According to HSE06 (partly with r2SCAN force constants) + T-matrix and Boltzmann transport, Be_C in 4H-SiC (4H structure, beryllium relaxes away from the quasi-cubic carbon site to resemble an interstitial next to a vacancy, net charge +4, 1 × 10^20 defects/cm^3, ignoring scattering by free carriers, mean over all directions) (remark: the same calculation in r2SCAN missed its lab check on dopants that give free carriers; the defect's scattering is probably a little low; from a small supercell, whose images affect the defect strongly) has a relative reduction in κph (300 K) of 58 % and a Δ(1/κ) at 300 K of 2.9 m K/kW.